DFT results

HSE06-D3(BJ)//r2SCAN+rVV10 with a ωB97M-V cluster correction predicts that the etch step (*O)SiF3 + FNO(g) → *ONO + SiF4(g) (FNO breaking the last Si-O back bond; once the site has reacted with 1 HF) on α-quartz SiO2(0001) slab at a geminal hydroxyl coverage of 9.7 OH/nm² (in-plane cell area of 1.44 nm²) (remark: not checked against measurements; a better way to the gas may need less) has a desorption energy of the gas-phase product of 0.42 eV.

RPBE//r2SCAN+rVV10 gives the etch step *OH + *OH → *O + H2O(g) (H2O forming from OH and a neighbouring OH; once the site has reacted with 2 HF) on clean α-Al2O3(1-102) surface (in-plane cell area of 1.22 nm²) (remark: not checked against measurements; a better way to the gas may need less; the product is barely a minimum) a desorption energy of the gas-phase product of 1.48 eV.

HSE06-D3(BJ)//r2SCAN+rVV10 predicts that the etch step (*N)2SiF2 + HF(g) + NH3(g) → (*N)SiF3 + *NH + NH3(g) (HF breaking the Si-N back bond, with NH3 as the proton's relay; once the site has reacted with 1 HF; the site also has a dative bond to *NH2) on β-phase Si3N4(0001) with mixed surface termination, 6.0 NH2 plus 6.0 NH per nm² (cell area 1.50 nm²) (remark: not checked against measurements; a better way to the gas may need less) has an E_des of the gaseous product of 0.36 eV.

r2SCAN+rVV10 predicts that the etch step (*Si)3Si(CH3) + HF(g) + H2O(g) → (*Si)2SiF(CH3) + *SiH + H2O(g) (HF breaking the Si-Si back bond, with H2O as the proton's relay) on CH3-passivated Si(111) with one CH3 per outermost Si atom (in-plane cell area of 1.15 nm²) (remark: not checked against measurements; a better way to the gas may need less) has a desorption energy of the gas-phase product of 0.26 eV.

RPBE//r2SCAN+rVV10 predicts that the etch step (*Ge)2(*GeH)Ge• + Br2(g) → (*Ge)2(*GeH)GeBr + Br(g) (the dangling bond taking Br from Br2) on H-Ge(100) surface (2×1, 1 H on each dimer atom) (in-plane cell area of 1.28 nm²) (remark: not checked against measurements; other bonds change too) has a desorption energy of the gas-phase product of 0.88 eV.